## ScFe$_3$Si$_2$ (space group P6/mmm), (20$\bar{2}$1)-oriented surface
r²SCAN results
work function: 4.0 eV

## rock-salt ZrN (space group Fm-3m)
r²SCAN results
density: 7.25 g/cm³
cohesive energy: 7.18 eV/atom
states at Fermi level: 0.325 per eV per atom
lab value: density 7.09 g/cm³ (cubic, 298 K), cohesive energy 335 kcal/mol, or 7.26 eV per atom